Calculations on an inhibitor layer of methoxytrimethylsilane (bound by SiMe3(OMe) + H* → SiC3H9* + CH4O) on methylated amorphous SiO2 (a model of SiOCH), with 2.8 Si-CH3 and 1.4 OH per nm² (1.45 nm² cell) with optB88-vdW//r2SCAN+rVV10 (remark: r2SCAN+rVV10 missed its lab check on layers' densities and losses; another form might fill its gaps; one patch of a glass that a learned potential made; the slab may have a lower form; this layer may not form) yield a saturation packing density, limited by available sites or by a loss of over 0.5 eV in energy gain relative to the first molecule of 0.7 molecules per nm².
With r2SCAN, we obtain for bcc-W(110)/B/bcc-W(110) with an interfacial B areal density of 12.3 nm⁻² (sequence from the lowest layer up, close-packed atomic rows parallel to each other) (remark: an idealized interface) a Bader charge transfer per unit area, B (positive when the B donates electrons) of -11.1 e/nm².
Calculations on an O atom (bonded to 3 In and 1 Zn; 3.17 Å from the defect) at an O vacancy holding two H (charge +2; as one H on metal and a hydroxyl; the missing O was bonded to 3 In and 1 Zn; nearest metals In at 2.0 Å, In at 2.5 Å, In at 2.6 Å, Zn at 2.6 Å and In at 3.6 Å) in amorphous In-Ga-Zn oxide (In:Ga:Zn = 5:1:3) with HSE06 on r2SCAN geometries (remark: such values missed their lab check; a learned potential made the glass) yield a ¹⁷O quadrupolar coupling constant C_Q of 2.21 MHz.
With PBE0-D3(BJ)//ωB97X-D3(BJ), we obtain for the gas-phase abstraction Pt(CH3)3Cp + H → Pt(CH2)(CH3)2Cp + H2 (remark: the same calculation in ωB97M-V missed its lab check on transition metals' reaction enthalpies) a ΔH<sub>rxn</sub> at 298 K of -12.5 kJ/mol.
With LDA, we obtain for vacancy-compensated Sc-doped Pca2₁ ZrO<sub>2</sub>, Sc on 6.25% of cation sites and vacancies on 1.56% of O sites ((111) film, ε<sub>xx</sub> = ε<sub>yy</sub> = +1%, single SQS cell (Zr<sub>30</sub>Sc<sub>2</sub>O<sub>63</sub>)) (remark: not checked against measurements) an orientationally averaged static dielectric constant, clamped cell of 25.8, a through-thickness static dielectric constant at fixed strain of 25.2, an ε<sub>∞</sub> (mean) of 5.43, an ε<sub>a</sub> at fixed strain (static, long axis) of 21.6, a low-frequency dielectric constant along [010], clamped cell of 27.3 and a static relative permittivity ε<sub>r</sub> along the polar c-axis at constant strain of 28.5.
Calculations on the reaction N-H* + ZrCl4 → N-ZrCl3* + HCl (first ligand exchange) on β-Si<sub>3</sub>N<sub>4</sub>(0001) surface with 6.0 NH<sub>2</sub>/nm² and 6.0 NH/nm² (1.50 nm² slab cell) with transition-state theory on rev-vdW-DF2//r2SCAN+rVV10 (remark: r2SCAN+rVV10 missed its lab check on barriers; a higher saddle may lie on the way; other bonds change too; the products lie above the transition state) yield a base-10 logarithm of the rate constant (s⁻¹) at 100 °C, with the adsorbed state as the initial state of -0.8, a base-10 logarithm of the rate constant (s⁻¹) at 200 °C, with the adsorbed state as the initial state of 2.1, a base-10 logarithm of the rate constant (s⁻¹) at 300 °C, with the adsorbed state as the initial state of 4.1 and a base-10 logarithm of the rate constant (s⁻¹) at 400 °C, with the adsorbed state as the initial state of 5.5.
With r2SCAN, we obtain for an O atom (neighbours Zn at 2.04 Å (which has 4 O), In at 2.07 Å (6 O), In at 2.24 Å (5 O), In at 2.29 Å (5 O); 2.71 Å from the defect) at an O vacancy (charge 0; the missing O was bonded to 3 In; nearest metals In at 1.3 Å, In at 1.9 Å, In at 2.6 Å, In at 3.6 Å and Zn at 3.8 Å) in a-InGaZnO (In:Ga:Zn = 3:1:2) (remark: not checked against measurements; a learned potential made the glass; with the core hole its sign may differ) an O 1s binding energy shift in the initial-state approximation, relative to the O mean in the pristine film of 0.15 eV and an initial-state O 1s core-level shift (CLS) from the same atom's binding energy in the pristine structure of 0.38 eV.
Calculations on a substitutional Er impurity at the Zr site in orthorhombic ordered Hf<sub>0.5</sub>Zr<sub>0.5</sub>O<sub>2</sub> in #65 (Δμ<sub>i</sub> = 0 for all elements, relative to the elemental phases) with r2SCAN with HSE06 band edges (remark: the guest's 4f shell is frozen; not checked against measurements) yield an E<sub>form</sub> (E<sub>F</sub> at midgap) of 0.82 eV and a stable charge state q at midgap E<sub>F</sub> of -1 e.
Calculations on charge-compensated Ga-doped tetragonal ZrO<sub>2</sub> (P42/nmc) with Ga on 6.25% of cation sites and vacancies on 1.56% of O sites (film constrained in plane to the (001) net of the polar phase, biaxially strained by +1%, own lowest-energy orientation, alloy modeled by one Zr<sub>30</sub>Ga<sub>2</sub>O<sub>63</sub> SQS) with r2SCAN+rVV10 (remark: the tetragonal cell is distorted, and is tetragonal only on average) yield an average Born effective charge of Ga of 3.33 e, an average Born effective charge of Zr of 5.33 e and an average Born effective charge of O of -2.64 e.
With transition-state theory on r2SCAN+rVV10, we obtain for pentanenitrile adsorbed on clean Ru(0001) surface (lateral cell area: 1.01 nm²) an E<sub>a</sub>(molecular desorption, 250 °C) in the Arrhenius rate law of 2.47 eV, a log10 A (s⁻¹), molecular desorption, 250 °C of 18.8, a base-10 logarithm of the rate constant for desorption of the intact molecule in s⁻¹ at 150 °C of -10.7, a base-10 logarithm of the rate constant for desorption of the intact molecule in s⁻¹ at 250 °C of -5.0, a base-10 logarithm of the rate constant for desorption of the intact molecule in s⁻¹ at 350 °C of -1.2 and a base-10 logarithm of the rate constant for desorption of the intact molecule in s⁻¹ at 450 °C of 1.5.
Calculations on MoCl5 adsorbed on a full inhibitor layer of ethanol (bound by EtOH + OH* → C2H5O* + H2O; 5.4 per nm²), less one molecule per cell, on a-Al<sub>2</sub>O<sub>3</sub> with an OH site density of 7.2 sites/nm² (1.11 nm² slab cell, gas phase at 10 Pa) with transition-state theory on r2SCAN+rVV10 (remark: not checked against measurements; one patch of a glass that a learned potential made; the slab has a lower form; with estimated vibrations) yield a common logarithm of the fraction of sites occupied by the intact molecule at equilibrium at 400 °C, disregarding reactions of -9.0.
With ωB97X-D3(BJ), we obtain for gaseous MoCl2(PMe3)⁻ (sextet, anion of: dichloro(trimethylphosphine)molybdenum) (remark: a ground state's spin is unsure) a PMe3 Hirshfeld spin population of 0.36.
With harmonic transition-state theory on rev-vdW-DF2, we obtain for the reaction SiI* → I* + Si* on Si/Ti-terminated C54-TiSi2(131) (axes a < b < c) (remark: this method missed its lab check on barriers) a lg(k<sub>rev</sub>/s⁻¹) at 300 °C, site-normalised, unit coverages of 0.3.
With r2SCAN+rVV10, we obtain for one H2 molecule in borosilicate glass (BSG) with 4 B atoms per 15 Si atoms (Si<sub>30</sub>B<sub>8</sub>O<sub>72</sub> cell) (single-cell bottleneck in a ring containing 8 silicon and 8 oxygen atoms, center-to-nearest-atom distance 2.09 Å in the pristine glass, closest approach 2.41 Å between H and O, evaluated at the transition state) (remark: the glass is a bond-switching model) a net AIM charge on the molecule of 0.00 e, a guest molecule bond length of 0.741 Å, a largest shift in position of a host atom of 0.36 Å and a strain energy of the glass network of 0.14 eV.
Calculations on the bond scission of adsorbed SiIOH that gives OH* and SiI* on Si-terminated WSi<sub>2</sub>(112) with the tetragonal crystal structure with r2SCAN+rVV10//rev-vdW-DF2 (remark: not checked against measurements) yield a Δ<sub>r</sub>E for separately adsorbed species of -0.30 eV.
With rev-vdW-DF2, we obtain for Sn5 cluster adsorbed on graphene (lowest-lying isomer found, unreacted with the support) (remark: the same calculation in r2SCAN+rVV10 missed its lab check; the program warned about an electronic state) an E<sub>b</sub>/n relative to isolated gas-phase atoms (positive = bound) of 2.58 eV.
Calculations on the gas-phase insertion reaction of SiH<sub>2</sub> with SiCl(CH<sub>3</sub>)<sub>3</sub> giving CH<sub>3</sub>Si(CH<sub>3</sub>)<sub>2</sub>SiH<sub>2</sub>Cl with transition-state theory with Eckart tunneling on ωB97M-V//ωB97X-D3(BJ) (remark: this method missed its lab check on rates; overstated, as the saddle lies below the reactants; may be far slower at low pressure) yield a log10 k<sub>HPL</sub> at 100 °C (k in cm³/molecule/s) of -14.0, a log10 k<sub>HPL</sub> at 200 °C (k in cm³/molecule/s) of -14.0, a log10 k<sub>HPL</sub> at 300 °C (k in cm³/molecule/s) of -14.0 and a log10 k<sub>HPL</sub> at 400 °C (k in cm³/molecule/s) of -13.9.
With HSE06, we obtain for a substitutional Mn impurity at the Ga site in β-Ga<sub>2</sub>O<sub>3</sub> (charge 0, spin 2, on the Ga site with 6 O at a mean 2.00 Å, about C1 symmetry, nucleus: O with 2 Ga at 1.81 to 1.90 Å and 1 Mn at 2.07 Å, 2.07 Å from the atom with the most spin) a ¹⁷O isotropic hyperfine coupling constant of -16.1 MHz, a ¹⁷O dipolar hyperfine coupling T (A∥ = a<sub>iso</sub> + 2T) of -2.41 MHz, an atomic spin population (Voronoi partitioning) of 0.085 electrons, a net s-electron spin within the atom's projector augmented-wave sphere of 0.007 electrons and a local p-channel spin population (PAW-sphere projection) of 0.057 electrons.
With r2SCAN+rVV10, we obtain for the reaction O-H* + HfCl4 → O-HfCl3* + HCl at a full inhibitor layer of aniline (bound by aniline + OH* → C6H6N* + H2O; 4.2 per nm²) on a-HfO<sub>2</sub> with an OH site density of 6.7 sites/nm² (lateral cell area: 1.19 nm²) (remark: not checked against measurements; one patch of a glass that a learned potential made) an apparent activation energy relative to the separated reactants of 0.55 eV, a reaction barrier from the adsorbed state of 1.16 eV, a transition-state destabilization by the inhibitor (positive if raised), inhibited minus uninhibited surface at their respective best sites of 2.19 eV, a ΔE<sub>rxn</sub> (separated reactants → adsorbed products) of -0.69 eV and an energy of the separated products relative to the separated reactants of -0.42 eV.
With transition-state theory on r2SCAN+rVV10, we obtain for the reaction O-H* + HfCl4 → O-HfCl3* + HCl on 4H-SiC(0001), with one OH on each top Si atom (0.98 nm² cell, gas at 10 Pa) (remark: this method missed its lab check on sticking probabilities; an unconfirmed saddle; on the hexagonally stacked one of this polytype's two terraces; with estimated vibrations) an Arrhenius activation energy at 250 °C, relative to the adsorbed state of 0.35 eV, a base-10 logarithm of the Arrhenius A factor for reaction from the adsorbed precursor state in s⁻¹ at 250 °C of 13.9, a log10 of the forward rate constant from the adsorbed state (s⁻¹) at 250 °C of 10.5, a log10 of the back-reaction rate constant in s⁻¹ at 250 °C of 5.6 and a log10 of the reaction probability at 250 °C of 0.0.
With CCSD(T)//PBE0-D3(BJ), we obtain for the gas-phase reaction LaCl → La + Cl (remark: not checked against measurements; a ground state's spin is unsure; spin-orbit coupling is treated only roughly) a bond dissociation energy at 298 K (as an enthalpy) of 487.8 kJ/mol.
Calculations on gaseous TaCl4(StBu)⁺ (doublet, cation of: (tert-butanethiolato)tetrachlorotantalum) with ωB97X-D3(BJ) yield a net Hirshfeld charge on the Ta atom of 0.61 e, a minimum Hirshfeld charge on a single Cl atom of -0.06 e, a highest Hirshfeld charge on any Cl atom of 0.03 e, a Hirshfeld charge on the tert-butanethiolato ligand of 0.48 e, a Hirshfeld N<sub>α</sub> − N<sub>β</sub> for the Ta atom of 0.00 and a lowest Hirshfeld spin population (N<sub>α</sub> − N<sub>β</sub>) on one Cl atom of 0.00.
Calculations on the reaction NbCl2* + H* → NbCl* + HCl* on Si-terminated NbSi2(10-12) with harmonic transition-state theory on rev-vdW-DF2 (remark: this method missed its lab check on barriers; the surface itself rearranges) yield a log10 of the forward rate constant in s⁻¹ at 200 °C, per site at unit coverages of -2.8, a log10 of the forward rate constant in s⁻¹ at 300 °C, per site at unit coverages of 0.2 and a log10 of the forward rate constant in s⁻¹ at 400 °C, per site at unit coverages of 2.3.
With r2SCAN+rVV10//rev-vdW-DF2, we obtain for Al–acac bond breaking (Al(acac)I* → AlI* + acac*) on the Al/Ir-terminated IrAl(110) slab (acac: acetylacetonate) (remark: this method puts whole depositions too far uphill) a Δ<sub>r</sub>E for separately adsorbed species of 0.94 eV.